compound	symmetry	case	method	result
triclinic C5H3Ag2N2O5V	P-1, no. 2	-	r²SCAN+rVV10	nearest neighbours (C–H) 1.08 Å; nearest neighbours (C–O) 1.25 Å; nearest neighbours (C–N) 1.33 Å; nearest neighbours (V–O) 1.61 Å; nearest neighbours (Ag–N) 2.26 Å; nearest neighbours (Ag–O) 2.26 Å
trigonal Ba3AgRu2O9	P-3m1, no. 164	99Ru Mössbauer spectroscopy	r2SCAN	isomer shift against Ru metal (Ru) 0.07 mm/s; quadrupole coupling (Ru) 0.08 mm/s; field gradient Vzz (Ru) 1.02 ×10²¹ V/m²; field gradient's asymmetry (Ru) 0.00
Rb2KLuI6	Fm-3m	-	r²SCAN+rVV10	electrons per atom (filled shells, Rb 4p) 6.0; band centre from the valence band top (filled shells, Rb 4p) -10.59 eV; electrons per atom (filled shells, K 3p) 6.0; band centre from the valence band top (filled shells, K 3p) -12.69 eV; electrons per atom (filled shells, Lu 5d) 1.9; electrons per atom (filled shells, Lu 4f) 14
Li3BiO3	P-1	-	r2SCAN	electrons per atom (filled shells, Bi 6s) 1.5; band centre from the valence band top (filled shells, Bi 6s) -8.27 eV; electrons per atom (filled shells, Bi 6p) 1.7; band centre from the valence band top (filled shells, Bi 6p) -2.99 eV; electrons per atom (filled shells, O 2p) 5.2; band centre from the valence band top (filled shells, O 2p) -1.80 eV